DFT results

WC predicts that SrSi2(001) surface (P4332, cubic) (film 8.1 angstroms in thickness) has a surface energy per unit area of 0.99 J/m^2. PET-OMAD-S (machine-learned potential) predicts that vacancy-ordered double perovskite Cs2PtBr6(110) surface (film 15.6 angstroms in thickness) has a surface energy per unit area of 0.09 J/m^2. PET-MAD-S 1.6 (machine-learned potential) predicts that NiCu5(100) surface (C2/m, monoclinic) (film 8.2 angstroms in thickness) has a surface energy per unit area of 1.70 J/m^2. DFT (LDA) predicts that BaNi2P2(100) surface (I4/mmm, tetragonal) (film 4.0 angstroms in thickness) (remark: doubtful: it includes the strain energy of another functional's geometry) has a surface energy per unit area of 0.96 J/m^2. r2SCAN+SOC predicts that Au2CuSn3(11-20) surface (R-3c, rhombohedral) (film 11.1 angstroms in thickness) (remark: doubtful: it includes the strain energy of another functional's geometry) has a surface energy per unit area of 0.72 J/m^2. DFT-PBEsol predicts that ordered PtGe0.5Si0.5(010) surface (P21/m, monoclinic) (film 7.3 angstroms in thickness) has a surface energy per unit area of 1.51 J/m^2. Experimentally, the (110) surface of InP (F-43m) has a surface energy of 0.86 J/m² (single crystal, (110) face, indentation bend fracture). DFT (LDA) gives zincblende InP(110) surface (F-43m, cubic) (film 8.4 angstroms in thickness) (remark: doubtful: it includes the strain energy of another functional's geometry) a surface energy per unit area of 0.75 J/m^2. PET-OMat-S (machine-learned potential) gives YP(001) surface (Fm-3m, cubic) (film 5.6 angstroms in thickness) a surface energy per unit area of 0.71 J/m^2. MACE-MPA-0 (machine-learned potential) predicts that NbW(010) surface (Cmme, orthorhombic) (film 6.9 angstroms in thickness) has a surface energy per unit area of 2.65 J/m^2. Experiment gives Au (Fm-3m) a mean surface energy of 1.41 J/m² (at melting point, in vacuum, zero creep). DFT-PBE gives hcp Au(10-10) surface (film 15.1 angstroms in thickness) a surface energy per unit area of 0.71 J/m^2. PET-OMAD-S (machine-learned potential) predicts that In3Al2NAs4(010) surface (R3m, rhombohedral) (film 8.1 angstroms in thickness) has a surface energy per unit area of 0.50 J/m^2. vdW-DF gives beta-GaAlO3(100) surface (C2/m, monoclinic) (film 11.8 angstroms in thickness) (remark: doubtful: it includes the strain energy of another functional's geometry) a surface energy per unit area of 0.85 J/m^2. PET-MAD-S 1.6+D3(BJ) (machine-learned potential) predicts that CuPt-ordered In0.5Ga0.5Sb(11-20) surface (R3m, rhombohedral) (film 8.9 angstroms in thickness) has a surface energy per unit area of 0.59 J/m^2. PET-MAD-S 1.6 (machine-learned potential) predicts that the (11-20) surface of CdZn2SeTe2 (P3m1) (6.4 Å film) has a surface energy per unit area of 0.30 J/m^2. DFT (LDA) predicts that the (11-20) surface of Ti2VCN2 (P3m1) (7.4 Å film) (remark: doubtful: it includes the strain energy of another functional's geometry) has a surface energy per unit area of 3.38 J/m^2. SevenNet-0 (machine-learned potential) gives the (11-20) surface of ScHgGaO4 (R3m) (5.0 Å film) a surface energy per unit area of 0.44 J/m^2. PBE+rVV10L predicts that RuCuAl4(100) surface (P4/nmm, tetragonal) (film 6.2 angstroms in thickness) (remark: doubtful: it includes the strain energy of another functional's geometry) has a surface energy per unit area of 1.51 J/m^2. DFT-PBE gives SrCaSi(001) surface (Pnma, orthorhombic) (film 9.0 angstroms in thickness) (remark: doubtful: it includes the strain energy of another functional's geometry) a surface energy per unit area of 0.74 J/m^2. CHGNet 0.3.0 (machine-learned potential) predicts that BAl2P2As(100) surface (Imm2, orthorhombic) (film 9.2 angstroms in thickness) has a surface energy per unit area of 0.38 J/m^2. DFT (r2SCAN) predicts that WRuO4(100) surface (Cmmm, orthorhombic) (film 10.2 angstroms in thickness) has a surface energy per unit area of 1.82 J/m^2. MACE-MPA-0 (machine-learned potential) predicts that ZrTa2Si6(001) surface (C222, orthorhombic) (film 13.4 angstroms in thickness) has a surface energy per unit area of 1.99 J/m^2. DFT-PBEsol predicts that 2H-AlN(10-10) surface (film 10.9 angstroms in thickness) (remark: doubtful: it includes the strain energy of another functional's geometry) has a surface energy per unit area of 2.27 J/m^2. DFT (LDA) predicts that SnS(110) surface (Pnma, orthorhombic) (film 3.8 angstroms in thickness) (remark: doubtful: it includes the strain energy of another functional's geometry) has a surface energy per unit area of 0.40 J/m^2. WC predicts that NiCuAl2(110) surface (P4/mmm, tetragonal) (film 4.1 angstroms in thickness) (remark: doubtful: it includes the strain energy of another functional's geometry) has a surface energy per unit area of 1.46 J/m^2.